{"formula": "Sb2O5", "sg": "C2/c", "xc": "DFT (r2SCAN)", "shortest Sb–X distance (X any atom) [angstrom]": 1.902}
{"formula": "AsSb", "sg": "P21/m", "xc": "r2SCAN+D3(BJ)", "shortest Sb–X distance (X any atom) [angstrom]": 2.673}